Computed values

Task: estimate the PET-MAD-S 1.6 (machine-learned potential) result for a (100)-oriented surface of ordered Sn0.25Si0.75 in Pmma, #51 (hydrogen-terminated film, 8.0 Å thick).
Answer: surface energy γ relative to the bulk crystal and gas-phase H2 0.235 J m-2

Task: estimate the BLYP+D3 result for ordered RbMgBr1.5I1.5 in P-6m2, #187.
Answer: elastic constant C33 49.01 GPa, elastic constant C44 4.79 GPa, highest phonon frequency at q = 0 for the cell used in the calculation 296.6 1/cm, Poisson's ratio (Voigt–Reuss–Hill average) 0.307, polycrystalline P-wave velocity 2.963 km/s and transverse sound velocity vt of the polycrystalline aggregate 1.563 km/s

Q: What does EAM (force field) give for Fe4Ni in C2/m?
A: The volume per atom is 11.3 Å³ per atom.

Task: estimate the RPBE result for a neutral vacant H site in NiH in Fm-3m, #225 (supercell of 32 atoms).
Answer: density of states N(E) averaged over approximately EF ± 0.4 eV 0.614 states/eV per atom